Calculated properties

r²SCAN predicts that the W-Pt-Rh compound W6PtRh [No. 123] (uniaxial strain ε = +2% along [001]) has a lattice constant a of 3.931 Å, a lattice constant c of 8.080 Å, a density of 18.64 g/cm³, a mean distance to the nearest neighbour of 2.779 Å, a shortest distance from W to its first shell of neighbours of 2.779 Å and a longest distance from W to its first shell of neighbours of 2.826 Å.

DFT-LDA gives stannite-type ZnCu2GeTe4 ((110) in-plane biaxial strain of +0.5%) a calculated band gap of 0.0 eV.

r²SCAN+rVV10 gives PdNiSi [P4/nmm] (on the lattice of PdNiGe) a calculated band gap of 0.0 eV.

v2-sregTM predicts that ZrTeSe4 [No. 12] ((100) in-plane biaxial strain of -3%) has a mean electron mass of 0.48 m_e.

r²SCAN gives the yttrium gallium oxide Y6Ga2O [No. 225] a density of 5.354 g/cm³, a mean distance to the nearest neighbour of 2.573 Å, a lattice constant a of 9.490 Å and a mean distance from the Ga site to its 12 nearest neighbours of 3.355 Å.

MACE-MPA-0 (machine-learned potential) predicts that the magnesium manganese zinc nitride MgMnZn2N [No. 123] (remark: not the ground state) has a shear modulus (Hill average) of 33.53 GPa, a Young's modulus (Hill average) of 88.72 GPa, an elastic constant C11 of 125.5 GPa, an elastic constant C12 of 36.44 GPa, an elastic constant C13 of 66.54 GPa and an elastic constant C33 of 196.4 GPa.

PET-MAD-S 1.6 (machine-learned potential) gives the Cu-In compound CuIn5 [No. 123] ((100) in-plane biaxial strain of -3%) an energy relative to the unstrained cell of 4.609 meV/atom and a mean in-plane stress, positive in tension of -1.041 GPa.

HSE predicts that In2CuLiSe2S2 [No. 5] has a mean distance from the In site to its 4 nearest neighbours of 2.537 Å.

r²SCAN+rVV10 gives Ge2S3 [No. 148] a volume of 21 Å³/atom.

optB88-vdW predicts that Cs2InBiI6 [R3] (+0.75% shear strain between [1-100] and [0001]) (remark: doubtful: the result may have an error that comes from the set-up or the analysis) has a mean electron mass of 0.14 m_e.

TASK gives the Y-Lu-Hf-Ir compound Y2LuHf3Ir6 [No. 71] a density of states within about 0.4 eV of the Fermi level of 0.546 states/eV per atom.

GGA-PBEsol predicts that PbGeO4 [No. 65] has a shear modulus (Hill average) of 52.47 GPa, a Young's modulus (Hill average) of 143.2 GPa, a Poisson's ratio (Hill average) of 0.364, a longitudinal speed of sound in a polycrystal of 5.500 km/s, a transverse speed of sound in a polycrystal of 2.543 km/s and an elastic Debye temperature of 375.4 K.

MN15 predicts that alpha-PbO (+2% [100] uniaxial strain, lateral dimensions fixed) has a calculated band gap of 3.6 eV. Measurements on unstrained PbO (α-PbO litharge, tetragonal, P4/nmm) find a band gap of 1.92 eV.

SevenNet-l3i5 (machine-learned potential) gives the cobalt palladium boride CoPdB2 [No. 26] a bulk modulus of 224 GPa.

GW (G0W0 from PBE) gives the lanthanum thallium selenide LaTlSe2 [No. 166] a calculated smallest direct gap of 3.760 eV.

GGA-PBEsol gives the Ir-Co-Cu-Al compound IrCo2CuAl4 [No. 166] a volume of 12 Å³/atom.

HSE predicts that In5SbAs4 [No. 139] (external pressure of 0.5 GPa) has a calculated band gap of 0.0 eV.

rVV10 gives BaBiTe2F [C2/m] a calculated smallest direct gap of 0.708 eV.

WC gives the Mn-Ga-Al compound Mn4GaAl3 [No. 47] (spin polarisation off) a density of states within about 0.4 eV of the Fermi level of 1.813 states/eV per atom.

r²SCAN gives the barium cobalt arsenide BaCo6As2 [No. 123] ((001) in-plane biaxial strain of +2.4%) a net moment of 1.1 μB/atom.

PET-MAD-S 1.6 (machine-learned potential) gives Mg2Ge2P3As [No. 5] a lowest optical phonon at the zone centre (negative if imaginary) of 101.1 cm⁻¹.

TASK gives the strontium ruthenium oxide SrRuO3 [No. 74] a net moment of 0.4 μB/atom. Measurements on SrRuO3 (Pnma) find a saturation moment per atom of 0.32 μB.

rev-vdW-DF2 predicts that the Sc-Al-Sn compound Sc6AlSn [No. 123] ([001], [100] shear strain component = +4.5%) has a density of states within about 0.2 eV of the Fermi level of 1.722 states/eV per atom.

revTPSS predicts that L12 TiAl3 [Pm-3m] has a volume of 15 Å³/atom.